DFT-PBEsol predicts that Ca2Ag6Zn in P-3m1 has a ΔEf of -0.20 eV/atom.
AM05 gives a (010)-oriented surface of Cd4HgS4Se in Cm (4.2 Å thick film) an EA of 3.60 eV.
DFT-PBEsol predicts that a Si_{Ga} center in Co2Ga2Ge in P-3m1 (1-in-12 replacement) has a ΔE_sub of -0.33 eV.
r2SCAN+SOC predicts that a neutral V_{Ag} center (site 3 of 3) in Au4Ag3Bi in Pmma (32-atom supercell, elemental reference states) (remark: doubtful: it includes the strain energy of another functional's geometry) has an E_f of 0.24 eV.
PBEsol+DMFT predicts that SrRh6Sn3As in P-6m2 has a largest screened d-shell local moment in the paramagnetic phase of 0.060 Bohr magnetons and a largest instantaneous d-shell magnetic moment of 1.166 Bohr magnetons.
DFT (r2SCAN) gives a neutral V_{Al} center (site 2 of 3) in Y4PtAl3 in Pmm2 (32-atom host supercell) a mean density of states in a window of roughly ±0.4 eV centred on EF of 0.835 states/eV per atom.
DFT-PBEsol predicts that a (100)-oriented surface of Co2PtPd in P4/nmm (4.0 Å thick film) has a net magnetic moment μ of 1.18 μ_B/atom.
r2SCAN+SOC gives a neutral V_{Sr} center in Sr2ZnGa4Al3 in P-4m2 (30-atom supercell, elemental reference states) (remark: doubtful: it includes the strain energy of another functional's geometry) an E_f of 3.19 eV.
GW (G₀W₀@PBEsol) gives B2CS in I-42d a theoretical Eg (direct) of 1.971 eV.
SevenNet-l3i5 (machine-learned potential) predicts that Ni11AsSi4 in P4/mmm (middle dopant pair) has an E_int of the pair (< 0 for attraction) of 0.109 eV.
HISS gives a Ti_{Nb} center in Nb2Pd in Fmmm (1-in-18 replacement) a mean density of states in a window of roughly ±0.4 eV centred on EF of 0.605 states/eV per atom.
DFT (r2SCAN) predicts that the (110) surface of InGaBi2 in I-42d (4.6 Å film) has a theoretical Eg (direct) of 1.261 eV.